GeIn3S7Sb [P3m1] by HSE06 hybrid DFT -> calculated bandgap energy 1.10 eV
ruthenium nickel germanide (RuNiGe4) [R-3m] by vdW-DF-cx -> calculated bandgap energy 0.00 eV
Cu4In3AlO8 [C2/m] by DFT-LDA -> calculated bandgap energy 0.49 eV
zinc-blende CdS [F-43m], at 1 GPa by GW (G0W0 from PBE) -> calculated bandgap energy 1.97 eV [measured: CdS (sphalerite, F-43m) at ambient pressure: band gap = 2.42 eV (298 K)]
hafnium disulfide [I-42d] by mBJ -> calculated bandgap energy 2.70 eV [measured: HfS2 (P-3m1): band gap = 1.96 eV (n-type)]
IPPbSr [Pmm2], on the lattice of BaPbPI by PBE0 -> calculated bandgap energy 1.25 eV
4H-germanium, at 6 GPa by DFT (PBE) (remark: doubtful: the gap is so narrow that the bands may be crossed or inverted) -> calculated bandgap energy 0.09 eV
CsCl-type rubidium chloride, +0.5% biaxial strain in the (110) plane by GW (G0W0 from LDA) -> calculated bandgap energy 7.71 eV [measured: unstrained RbCl (rocksalt, Fm-3m): band gap = 8.2 eV (80 K, direct, Γ15(3/2)-Γ1 interband threshold, optical absorption)]
tungsten molybdenum oxide (WMoO6) [P4mm] by HSE06 hybrid DFT -> calculated bandgap energy 1.24 eV
PS4V, atomically thin sheet by DFT (PBE) -> calculated bandgap energy 0.00 eV
lead hafnium tin oxide (Pb2HfSnO6) [I4/m] by DFT (PBE) -> calculated bandgap energy 2.36 eV
BrCu2H3O3 [R-3m] by DFT (PBEsol) -> calculated bandgap energy 0.00 eV